We ran r²SCAN on Al<sub>3</sub>InNb<sub>12</sub> (Pmmm, orthorhombic) and found that its density is 7.67 g/cm³, its decomposition energy (negative if stable) is 33 meV/atom, its E<sub>coh</sub> is 5.81 eV atom⁻¹ and its DOS at E<sub>F</sub> is 1.30 per eV per atom.
We ran rev-vdW-DF2 on Sr2IrZnH (R3m) and found that its density is 5.80 g/cm³ and its DOS at E<sub>F</sub> is 0.147 per eV per atom.
We ran r²SCAN on Bi<sub>3</sub>LaTe<sub>6</sub> (C2/m, monoclinic) and found that its density is 6.70 g/cm³, its decomposition energy (negative if stable) is 39 meV/atom and its E<sub>coh</sub> is 3.08 eV atom⁻¹.
We ran r2SCAN+rVV10 on CrMo7S16 (P-6m2) and found that its density is 4.78 g/cm³, its decomposition energy (negative if stable) is 35 meV/atom and its E<sub>coh</sub> is 4.90 eV atom⁻¹.
When Li<sub>24</sub>MoNb<sub>7</sub>O<sub>32</sub> (Cm, monoclinic) is calculated with r²SCAN, the density is 4.01 g/cm³, the decomposition energy (negative if stable) is 9 meV/atom and the E<sub>coh</sub> is 5.38 eV atom⁻¹.
When Ni5MnO4(BO3)2 (Pnma) is calculated with r2SCAN+U, the density is 5.31 g/cm³ and the decomposition energy (negative if stable) is -30 meV/atom.
We ran r²SCAN on orthorhombic lithium copper vanadate and found that its density is 4.34 g/cm³, its decomposition energy (negative if stable) is 5 meV/atom and its E<sub>coh</sub> is 5.10 eV atom⁻¹.
We ran r²SCAN on Eu<sub>3</sub>OPb (Pm-3m, cubic) and found that its density is 8.85 g/cm³, its decomposition energy (negative if stable) is -71 meV/atom, its E<sub>coh</sub> is 4.14 eV atom⁻¹ and its DOS at E<sub>F</sub> is 0.39 per eV per atom.
When filled skutterudite BaOs<sub>4</sub>Sb<sub>12</sub> is calculated with r²SCAN, the density is 9.43 g/cm³, the decomposition energy (negative if stable) is -26 meV/atom, the E<sub>coh</sub> is 4.06 eV atom⁻¹ and the DOS at E<sub>F</sub> is 0.75 per eV per atom.
When BaO<sub>8</sub>Ru<sub>2</sub> (C2/m, monoclinic) is calculated with r2SCAN+U, the density is 4.30 g/cm³ and the decomposition energy (negative if stable) is 181 meV/atom.
When BHg<sub>2</sub>Pd<sub>6</sub> (Fm-3m, cubic) is calculated with r²SCAN, the density is 12.70 g/cm³, the decomposition energy (negative if stable) is -62 meV/atom, the E<sub>coh</sub> is 3.82 eV atom⁻¹ and the DOS at E<sub>F</sub> is 0.27 per eV per atom.
We ran r2SCAN+rVV10 on Au<sub>2</sub>IrLa<sub>5</sub> (Pbam, orthorhombic) and found that its density is 9.02 g/cm³, its decomposition energy (negative if stable) is 21 meV/atom, its E<sub>coh</sub> is 5.24 eV atom⁻¹ and its DOS at E<sub>F</sub> is 1.03 per eV per atom.
We ran LDA on GeTi<sub>3</sub> (I-4, tetragonal) and found that its density is 5.70 g/cm³, its decomposition energy (negative if stable) is 33 meV/atom and its DOS at E<sub>F</sub> is 1.22 per eV per atom.
We ran r²SCAN on Rh3CuZn4 (I4/mmm) and found that its density is 10.04 g/cm³, its decomposition energy (negative if stable) is -2 meV/atom, its E<sub>coh</sub> is 3.66 eV atom⁻¹ and its DOS at E<sub>F</sub> is 0.25 per eV per atom.
When Cu<sub>2</sub>HgSSe<sub>3</sub>Si (Cm, monoclinic) is calculated with r²SCAN, the density is 5.99 g/cm³, the decomposition energy (negative if stable) is 11 meV/atom and the E<sub>coh</sub> is 3.32 eV atom⁻¹.
When Ca<sub>5</sub>Ge<sub>3</sub>H (I4/mcm, tetragonal) is calculated with r²SCAN, the density is 3.24 g/cm³, the decomposition energy (negative if stable) is -9 meV/atom, the E<sub>coh</sub> is 3.45 eV atom⁻¹ and the DOS at E<sub>F</sub> is 0.45 per eV per atom.